Computed values

With MS2, we obtain for Mg substituting for In in TlInBi2 in Pmma (25% Mg) an electronic density of states near the Fermi level (within about 0.4 eV) of 0.495 states/eV per atom. Calculations on a neutral Si-on-Ta antisite in TaSiAs in P4/nmm (24-atom cell) with r²SCAN yield an electronic density of states near the Fermi level (within about 0.4 eV) of 0.289 states/eV per atom.